{"compound": "Fe2Co3Si", "space_group": "P-3m1", "system": "(10-10) surface", "method": "r2SCAN", "surface formation energy [J/m²]": 2.70}
{"compound": "RhScTe", "space_group": "F4̄3m", "system": "(100) face", "method": "r2SCAN", "surface formation energy [J/m²]": 1.17}